Computed values

| Formula | Theory | Energy difference for the hop (final minus initial) [eV] | Migration barrier E_m [eV] |
|---|---|---|---|
| Si hopping along Si³⁺-O-Si⁴⁺ at a Si(110)/SiO2 interface, model D (across 7: Si-O-Si 127°) at -3.0% strain | PET-MAD (a learned potential) | 0.126 | 0.435 |
| calcium migrating across the O–Si(IV)–O unit around site 1 in SiO2 glass (model A, 119° and 138° Si–O–Si bridges) | r2SCAN (CP2K, on a learned potential's structure) | -0.00249 | 0.0671 |
| C hopping along Si⁰-Si¹⁺-O at a Si(111)/SiO2 interface, model A (entry 77: Si-Si 2.44 Å, Si-O-Si 151°) at -6.0% strain | PET-MAD (a learned potential) | 2.44 | 2.61 |
| N hopping along O-Si⁴⁺-O at a Si(111)/SiO2 interface, model A (around 10: Si-O-Si 133° and 122°) | PET-MAD (a learned potential) | 0.492 | 2.64 |
| P diffusion jump across site 19 along the 143° Si3+–O–Si4+ linkage in model A of the (110) Si/SiO2 interface at a strain of -1.2% | PET-MAD (a learned potential) | 0.272 | 0.546 |
| S hopping along Si⁰-Si²⁺-O at a Si(001)/SiO2 interface, model B (entry 30: Si-Si 2.37 Å, Si-O-Si 143°) at +1.0% strain | DFT-HSE06 | 2.25 | 3.73 |
| O hopping along O-Si⁴⁺-O in amorphous SiO2, model G (around 75: Si-O-Si 133° and 170°) at +1.5% strain | PET-MAD (a learned potential) | -0.606 | 1.61 |
| B hopping along Sn(for Si⁰)-Ge(for Si³⁺)-O at a Si(110)/SiO2 interface, model A (entry 1: Si-Si 2.33 Å, Si-O-Si 125°) | PET-MAD (a learned potential) | -1.85 | 0.82 |
| C diffusion hop along (NH)_O–Si⁴⁺–O in Si(001)/SiO2 interface model A at a strain of +4.8% (around site 4, ∠Si–O–Si = 126° and 162°) | DFT-HSE06 | 1.63 | 3.36 |
| F migration along O-Si⁴⁺-O in a-SiO2 (charge state -1, model E, site 31, Si-O-Si angles 120° and 120°) | PET-MAD (a learned potential) | -0.196 | 1.59 |
| O hopping along Si⁴⁺-CH2(for O)-Si⁴⁺ in amorphous SiO2 with an oxygen vacancy (across 40: Si-O-Si 150°) | PET-MAD (a learned potential) | 0.110 | 1.08 |
| Li hopping along O-Si⁴⁺-O at a Si(001)/SiO2 interface, model B (around 21: Si-O-Si 150° and 141°) at -1.5% strain with charge +1 | HSE06 (VASP, on a learned potential's structure) | -0.597 | 0 |
| S hopping along Si⁴⁺-O-C(for Si⁴⁺) in amorphous SiO2, model A (across 28: Si-O-Si 140°) | PET-MAD (a learned potential) | -0.747 | 0.558 |
| As hopping along Si³⁺-O-Si⁴⁺ at a Si(110)/SiO2 interface, model A (across 6: Si-O-Si 131°) | DFT-HSE06 | 0.284 | 0.761 |
| gallium atom migrating along Si(III)-Si(III)-O at the interface of (001)-oriented silicon with SiO2 (model B, entry no. 1, Si-Si distance of 2.26 Å and Si-O-Si angle of 123 degrees) | HSE06 (VASP, on relaxed structures) | 1.36 | 1.37 |
| Ge hopping along Si⁰-Si¹⁺-O at a Si(110)/SiO2 interface, model A (entry 10: Si-Si 2.35 Å, Si-O-Si 135°) at +4.2% strain | HSE06 (VASP, on relaxed structures) | 0.290 | 1.32 |
| C hopping along CH2(for O)-Si⁴⁺-CH2(for O) at a Si(110)/SiO2 interface, model D (around 25: Si-O-Si 141° and 127°) at +1.0% strain | PET-MAD (a learned potential) | 3.60 | 3.94 |
| O hopping along Ge(for Si⁰)-Si²⁺-CH2(for O) at a Si(110)/SiO2 interface, model H (entry 20: Si-Si 2.40 Å, Si-O-Si 129°) at +3.0% strain | PET-MAD (a learned potential) | 1.73 | 3.06 |
| single Be atom hopping along the O–Si⁴⁺–O linkage around site no. 8 (θ(Si–O–Si) = 134°, 144°) at the model B Si(001)–SiO2 interface subjected to +5.0% strain | PET-MAD (a learned potential) | 0.889 | 1.57 |
| boron diffusion via the O-Si⁴⁺-O path at a thick, rough Si(001)/SiO2 interface strained by +1.5% (model C, charge +1, around site 25, Si-O-Si bond angles of 136° and 142°) | PET-MAD (a learned potential) | -0.871 | 2.06 |
| C hopping along O-Sn(for Si⁴⁺)-NH(for O) at a Si(110)/SiO2 interface, model D (around 7: Si-O-Si 127° and 159°) | PET-MAD (a learned potential) | 2.87 | 3.02 |
| H hopping along O-Al(for Si⁴⁺)-O in amorphous SiO2, model E (around 31: Si-O-Si 120° and 120°) | PET-MAD (a learned potential) | 0.343 | 1.11 |
| antimony atom migrating along Si(III)-Si(III)-O at the interface of (001)-oriented silicon with SiO2 (model B, entry no. 2, Si-Si distance of 2.26 Å and Si-O-Si angle of 125 degrees) | r2SCAN (CP2K, on a learned potential's structure) | 0.559 | 0.559 |